r²SCAN+rVV10 gives tricarbonyl(trimethylenemethane)ruthenium adsorbed on a full inhibitor layer of CF3C2H4SH (bound by CF3C2H4SH → C3H4SF3* + ½ H2; 5.6 per nm²) on TiN (100), bare (surface cell area 1.78 nm²) (remark: not checked against measurements) an adsorption energy of the intact molecule, negative when bound of -0.30 eV.
optB88-vdW//r²SCAN+rVV10 gives methoxo(methyl)bis(methylcyclopentadienyl)hafnium adsorbed on a full inhibitor layer of butanethiol (bound by BuSH → C4H9S* + ½ H2; 6.1 per nm²) on clean W(110) surface (surface cell area 1.48 nm²) (remark: not checked against measurements) an adsorption energy of the intact molecule, negative when bound of -0.76 eV.
ωB97M-V//r²SCAN+rVV10 gives Si3H8 adsorbed on non-crystalline HfO2 with 6.7 surface OH groups per square nanometer (surface cell area 1.19 nm²) (remark: not checked against measurements; one patch of a glass that a learned potential made) an adsorption energy of the intact molecule, negative when bound of -0.88 eV.
HSE06-D3(BJ)//r²SCAN+rVV10 gives trihydrido(trimethylamine)aluminium adsorbed on a full inhibitor layer of (dimethylamino)trimethylsilane (bound by SiMe3(NMe2) + H* → SiC3H9* + C2H7N; 2.8 per nm²), less one molecule per cell, on non-crystalline SiO2 with 4.1 surface OH groups per square nanometer (surface cell area 1.45 nm²) (remark: not checked against measurements; one patch of a glass that a learned potential made; the slab has a lower form) an adsorption energy of the intact molecule, negative when bound of -0.68 eV.